Computed values

Crystal	Symmetry	System	Functional	Density of states within about 0.4 eV of the Fermi energy [states/eV per atom]
Ti3Pt5	P4/mmm	-	PBEsol	0.576
hexagonal Sc7P3	P63mc	neutral native Sc interstitial (Sc(i)), 40-atom cell	r2SCAN	0.856